First-principles data

formula	case	theory	remark	result
(Na, Nb) co-substituted perovskite BaTiO3 (4 Na on Ba sites and 4 Nb on Ti sites per 8 formula units)	single quasirandom supercell relaxed to zero stress, Cc, pseudocubic axes ordered a ≤ b ≤ c	PBEsol on r²SCAN+rVV10 geometries	not checked against measurements	mean Born effective charge of Ba along a 2.70 e; mean Born effective charge of Ba along b 2.68 e; mean Born effective charge of Ba along c 2.68 e; mean Born effective charge of Na along a 1.16 e; mean Born effective charge of Na along b 1.20 e; mean Born effective charge of Na along c 1.20 e
perovskite BaTiO3 with 1 Sr for Ba and 1 Zr for Ti in 8 formula units	one quasi-random cell, stress-free, space group R3m, pseudocubic axes a ≤ b ≤ c	PBEsol on r²SCAN+rVV10 geometries	not checked against measurements	mean Born effective charge of Ba along a 2.79 e; mean Born effective charge of Ba along b 2.79 e; mean Born effective charge of Ba along c 2.79 e; mean Born effective charge of Sr along a 2.59 e; mean Born effective charge of Sr along b 2.59 e; mean Born effective charge of Sr along c 2.59 e
perovskite BaZrO3 with 1 Na for Ba and 1 F for O in 8 formula units	lowest arrangement found, stress-free, space group Amm2, pseudocubic axes a ≤ b ≤ c	PBEsol on r²SCAN+rVV10 geometries	not checked against measurements	mean Born effective charge of Ba along a 2.69 e; mean Born effective charge of Ba along b 2.69 e; mean Born effective charge of Ba along c 2.77 e; mean Born effective charge of Na along a 1.24 e; mean Born effective charge of Na along b 1.24 e; mean Born effective charge of Na along c 1.21 e